1. Sn2Hg2SeTe3 (I4/mmm): PET-OMAD-S (machine-learned potential) c44 10.68 GPa, ν_VRH 0.343, longitudinal sound velocity vl (polycrystalline) 2.966 km/s, aggregate shear-wave velocity VS 1.449 km/s, θD^el 160.1 K
2. MgZn4S3Se2 (I-4m2, No. 119): PET-MAD-S 1.6 (machine-learned potential) c44 36.57 GPa, ν_VRH 0.312, longitudinal sound velocity vl (polycrystalline) 4.968 km/s, aggregate shear-wave velocity VS 2.597 km/s, θD^el 311.5 K